Simulation summary

| formula | space group | functional | remark | total magnetic moment per atom [μB/atom] |
|---|---|---|---|---|
| Ca2VO4Cl | Pbcm | r2SCAN meta-GGA | - | 0.00 |
| ThCu4Al8 | I4/mmm | r²SCAN+rVV10 | - | 0.00 |
| Pr24Mg7Pt | P4/mmm | r2SCAN meta-GGA | 4f moments left out | 0.00 |
| ZnGa2O4 | R-3 | r2SCAN meta-GGA | - | 0.00 |
| LaSc7Cr8Te8O48 | P-1 | HSE06 hybrid DFT | - | 0.00 |
| Sr2InF7 | P21/c | r2SCAN meta-GGA | - | 0.00 |
| LiTl3O2 | C2/m | vdW-DF-cx | - | 0.00 |
| Rb2Cd2O3 | P21/c | r2SCAN meta-GGA | - | 0.00 |
| NbBO4 | F-43m | HSE06 hybrid DFT | - | 0.00 |
| Ba12Sr4PbTi15O48 | R3m | r²SCANh | - | 0.00 |
| BiNb2O6F | Imma | r²SCAN+rVV10 | - | 0.00 |
| Mg2NiScPO3 | P4/nmm | r2SCAN meta-GGA | - | 0.00 |
| PbRu3O8 | Immm | r2SCAN meta-GGA | - | 0.17 |
| BiW7(P2O7)8 | P-1 | r²SCAN+U | the magnetic order is undecided | 0.11 |
| SrZn15O16 | Cm | B3LYP | - | 0.00 |
| GdScGe2O7 | C2 | r2SCAN meta-GGA | the magnetic order is undecided | 0.64 |